DFT-HSE06 predicts that the Pt2GaSi (001) surface [P21/m, no. 11] (6.2 Å film) has a calculated band gap of 0.00 eV.
HISS predicts that SrCa3Cu4 [P3m1, no. 156] has a calculated band gap of 0.00 eV.
HISS+SOC predicts that the Cs2TiF6 (110) surface [Fm-3m, no. 225] (6.4 Å film) has a calculated band gap of 8.39 eV.
WC predicts that Hf3Zr3CoIn2 [P-62m] has a calculated band gap of 0.00 eV.